Simulation summary

RhTa on top of a-Al2O3
functional: r2SCAN with HSE06 band edges
remark: a learned potential made the glass; doubtful
hole injection barrier: 4.36 eV

R-3c Ga2O3(10-11) covered by P63mc GaN(10-10), lattice match 2
functional: r2SCAN+rVV10
work of interfacial separation: 2.06 J/m²
minimum interfacial distance: 1.85 Å
interface dipole potential step ΔV: -0.648 eV

Y3Zr3NiSb2 (P-62m)
functional: PBEsol
shear elastic modulus: 43 GPa
E-modulus: 111 GPa

trigonal W3O7 (#143)
functional: r2SCAN
formation energy per atom: -2.1 eV/atom

P42/mnm SnO2(101) covered by P42/mnm MoO2(101)
functional: r2SCAN+rVV10
minimum interfacial distance: 2.04 Å
interface dipole potential step ΔV: -2.10 eV

hexagonal RbC9 (#191), partner: Mg(0001)
functional: r2SCAN+rVV10
Wad on Mg(0001) (r²SCAN+rVV10): 0.25 J/m²
wetting ratio with the magnesium (0001) surface calculated using r2SCAN with the rVV10 van der Waals correction: 0.18
Mg(0001) interface energy σ_int from r2SCAN+rVV10: 0.65 J/m²

Fm-3m BaF2(111) on Cmc21 Ag5SbS4(110), fit 2
functional: r2SCAN+rVV10 with HSE06 band edges
VBO (BaF2 − Ag5SbS4): -3.32 eV
CBO (BaF2 − Ag5SbS4): 4.03 eV

R-3 ZnSnF6(01-12) covered by P63/mmc MoS2(0001)
functional: r2SCAN+rVV10
work of interfacial separation: 0.186 J/m²
minimum interfacial distance: 2.98 Å
interface dipole potential step ΔV: -0.172 eV

GaN/In0.1875Al0.375Ga0.4375N on GaN(0001)
functional: HSE06+SOC
remark: this method failed a lab check: barrier for holes
VBO (GaN − In0.1875Al0.375Ga0.4375N): 0.0546 eV

P42/mnm GeO2(100) grown on I4/mcm KN3(112)
functional: r2SCAN+rVV10 with HSE06 band edges
VBO (GeO2 − KN3): -1.80 eV
CBO (GeO2 − KN3): -3.57 eV

Fm-3m K2Te(110) grown on Pnma LaScO3(001)
functional: r2SCAN+rVV10 with HSE06 band edges
VBO (K2Te − LaScO3): 1.61 eV
CBO (K2Te − LaScO3): -1.45 eV

Fm-3m TiN(100) on an I-43d Bi4Ge3O12(110) substrate
functional: r2SCAN+rVV10 with HSE06 band edges
remark: this method failed a lab check: a barrier's change between two metals on one substrate
electron injection barrier: 1.77 eV
hole injection barrier: 2.81 eV

orthorhombic perovskite HfSrO3 (#62), partner: Al(001)
functional: r2SCAN+rVV10 with HSE06's edges
n-type Schottky barrier height with Al(001) (r2SCAN+rVV10, HSE06 band edges): 1.78 eV
hole Schottky barrier at the Al(001) contact from r2SCAN+rVV10 with HSE06 band edges: 4.09 eV

Fm-3m Li2S(110) covered by I4mm BaSrTi2O6(100) [perovskite (110)]
functional: r2SCAN+rVV10
work of interfacial separation: 1.21 J/m²
minimum interfacial distance: 1.98 Å
interface dipole potential step ΔV: -1.25 eV

Fm-3m CaS(100) covered by Fm-3m Co2MnSi(110)
functional: r2SCAN+rVV10
minimum interfacial distance: 2.40 Å
interface dipole potential step ΔV: 2.31 eV

Fm-3m Na2O(111) grown on Fm-3m LiH(100)
functional: r2SCAN+rVV10 with HSE06 band edges
VBO (Na2O − LiH): -0.931 eV
CBO (Na2O − LiH): -1.30 eV